With G₀W₀@r2SCAN, with the vacuum from r2SCAN, we obtain for Li₄Re₂O₉ (0001) (P3̄c1, No. 165) a quasiparticle ionisation energy (IE) from G_0W_0 of 7.06 eV and an EA (G0W0) of 2.42 eV.